r2SCAN predicts that Ta2Nb4InSb (space group Pmmm) has a shear modulus μ of 47 GPa and a modulus of elasticity of 129 GPa.
r2SCAN gives Tl2CuAuGe2Te6 (space group C2/c) a shear modulus μ of 8 GPa and a modulus of elasticity of 21 GPa.
r2SCAN+rVV10 predicts that Pb2YAgTe4 (space group Cmmm) has a shear modulus μ of 22 GPa and a modulus of elasticity of 57 GPa.
r2SCAN predicts that Sn4WO11 (space group P-1) has a shear modulus μ of 87 GPa and a modulus of elasticity of 222 GPa.
r2SCAN gives Ta2H3 (space group R-3c) a shear modulus μ of 71 GPa and a modulus of elasticity of 192 GPa.
r2SCAN+rVV10 gives ZrF2 (space group P6_3/mmc) a shear modulus μ of 40 GPa and a modulus of elasticity of 97 GPa.
r2SCAN predicts that Pt3IrS8 (space group P2/m) has a shear modulus μ of 32 GPa and a modulus of elasticity of 81 GPa.
r2SCAN predicts that La5AuTe4 (space group I4/mmm) has a shear modulus μ of 24 GPa and a modulus of elasticity of 63 GPa.
r2SCAN predicts that CO2 (space group P4_2/mnm) has a shear modulus μ of 4 GPa and a modulus of elasticity of 10 GPa. Measurements on CO2 (solid, Pa-3) find a Young's modulus of 13.12 GPa (80 K).
r2SCAN predicts that A15 Nb3Sb has a shear modulus μ of 87 GPa and a modulus of elasticity of 225 GPa.
r2SCAN+rVV10 predicts that SrPb2SeS2 (space group Immm) has a shear modulus μ of 30 GPa and a modulus of elasticity of 76 GPa.
r2SCAN predicts that MoPt2-type CrNi2 has a shear modulus μ of 104 GPa and a modulus of elasticity of 262 GPa.
r2SCAN predicts that InS (space group Pnnm) has a shear modulus μ of 15 GPa and a modulus of elasticity of 38 GPa.
r2SCAN+rVV10 predicts that In2SnSe3 (space group P3m1) has a shear modulus μ of 13 GPa and a modulus of elasticity of 34 GPa.
r2SCAN gives GaCrO3 (space group R3c) a shear modulus μ of 113 GPa and a modulus of elasticity of 292 GPa.
r2SCAN gives Be2GeO4 (space group I-42m) a shear modulus μ of 88 GPa and a modulus of elasticity of 219 GPa.
r2SCAN gives BiMgSiS4 (space group P4/nnc) a shear modulus μ of 14 GPa and a modulus of elasticity of 34 GPa.
r2SCAN predicts that Ba2CdTaO6 (space group Fm-3m) has a shear modulus μ of 58 GPa and a modulus of elasticity of 151 GPa.
r2SCAN gives MgZnO2 (space group I4_1/amd) a shear modulus μ of 101 GPa and a modulus of elasticity of 255 GPa.
r2SCAN+rVV10 predicts that LiHfZrIr2CuSn2 (space group R3m) has a shear modulus μ of 49 GPa and a modulus of elasticity of 134 GPa.
r2SCAN+U+rVV10 predicts that WOF6 (space group Cm) has a shear modulus μ of 6 GPa and a modulus of elasticity of 14 GPa.
r2SCAN+rVV10 gives rock-salt YTe (space group Fm-3m) a shear modulus μ of 27 GPa and a modulus of elasticity of 71 GPa.
r2SCAN predicts that CaAl2O4 (space group Fd-3m) has a shear modulus μ of 51 GPa and a modulus of elasticity of 139 GPa.
r2SCAN predicts that Y2Hf2N3 (space group C2/m) has a shear modulus μ of 114 GPa and a modulus of elasticity of 278 GPa.
r2SCAN+rVV10 gives Sr7LaBi6Br2 (space group Cm) a shear modulus μ of 15 GPa and a modulus of elasticity of 38 GPa.
PBEsol gives MgNi4Cd2Sn (space group P4/mmm) a shear modulus μ of 40 GPa and a modulus of elasticity of 109 GPa.
r2SCAN+rVV10 gives As2TeS2 (space group P2_1/c) a shear modulus μ of 14 GPa and a modulus of elasticity of 34 GPa.
r2SCAN+U predicts that MgNiB8O14 (space group Amm2) has a shear modulus μ of 142 GPa and a modulus of elasticity of 353 GPa.
r2SCAN+rVV10 gives MgInAlTe4 (space group I-4) a shear modulus μ of 16 GPa and a modulus of elasticity of 41 GPa.
r2SCAN+U predicts that Pm7Mn9O28 (space group Cm) has a shear modulus μ of 105 GPa and a modulus of elasticity of 268 GPa.
r2SCAN gives KNa5(PO4)2 (space group P2_1) a shear modulus μ of 19 GPa and a modulus of elasticity of 50 GPa.
r2SCAN predicts that β-BiNbO4 has a shear modulus μ of 49 GPa and a modulus of elasticity of 123 GPa.